DFT results

We ran DFT-r2SCAN on Ni5Pt2Ge in Immm and found that its magnetic moment is 0.4 μB per atom.

We ran HSE06+D3 on NdCu3Se2S in Pnma (remark: 4f moments left out) and found that its magnetic moment is 0.0 μB per atom.

When iridium zinc boride (Ir36Zn36B) in P3m1 is calculated with DFT-r2SCAN, the magnetic moment is 0.0 μB per atom.

We ran r²SCAN+U on PbVO4 in Pnnm and found that its magnetic moment is 0.0 μB per atom.

We ran r²SCAN+D4 on bismuth molybdenum oxide (Bi6Mo2O15) in C2 and found that its magnetic moment is 0.0 μB per atom.

When Na2HgS2 in Cmce is calculated with DFT-r2SCAN, the magnetic moment is 0.0 μB per atom.

When barium iridium silicide (BaIrSi) in P4/nmm is calculated with DFT-r2SCAN (remark: the magnetic order is undecided), the magnetic moment is 0.1 μB per atom.

We ran DFT-r2SCAN on nickel zinc germanide (Ni4Zn3Ge) in Im-3m and found that its magnetic moment is 0.0 μB per atom.

When barium aluminum arsenide (Ba3Al2As4) in C2/c is calculated with r²SCAN+rVV10, the magnetic moment is 0.0 μB per atom.

We ran DFT-r2SCAN on NaSr2(O2)3 in P4_2/mnm (remark: the magnetic order is undecided) and found that its magnetic moment is 0.1 μB per atom.

We ran DFT-PBEsol on hafnium tin boride (Hf5Sn2B8) in P-6m2 and found that its magnetic moment is 0.0 μB per atom.

When scandium tantalum sulfide (Sc2TaS6) in R-3 is calculated with r²SCAN+D4, the magnetic moment is 0.0 μB per atom.